First-principles data

With r²SCAN with a full core hole, we obtain for an O atom (of a hydroxyl; neighbours Zn at 2.12 Å (which has 4 O), In at 2.25 Å (5 O), In at 2.40 Å (6 O); H at 0.970 Å; 0.97 Å from the defect) at interstitial H (charge +1; as a hydroxyl; nearest metals In at 2.8 Å, Zn at 2.9 Å, In at 3.0 Å, Zn at 3.0 Å and In at 3.1 Å) in amorphous InGaZnO4 of low density (5.24 g/cm³) (1 eV broadening, energy scale calibrated to ZnO's measured peak) (remark: not checked against measurements; a learned potential made the glass; includes a lasting rearrangement of the glass) an O K-edge XANES peak height (absolute cross section, peak 1 of 3) of 1.12 Mb, an oxygen K-edge photoabsorption cross section at peak 2 of 3 of 1.11 Mb and an O K-edge absorption cross section at the 3rd of 3 peaks of 0.52 Mb.